Simulation summary

formula; system; theory; remark; NQCC C_Q for Ga-71 [MHz]
amorphous phase of InGaZnO4 (3 K/ps quench); "Ga atom (bonded to 5 O; 3.96 Å from the defect) at an O vacancy holding one H (charge -1; as H on metal; the missing O was bonded to 1 In, 1 Ga and 2 Zn; nearest metals Ga at 1.7 Å, Zn at 1.9 Å, In at 2.4 Å, Zn at 2.5 Å and Ga at 3.5 Å)"; HSE06 on r2SCAN geometries; "such values missed their lab check; a learned potential made the glass; it may ionize in a larger cell; metals trap two of the electrons, and in HSE06 such forms are almost never as stable as charge +1"; 16.2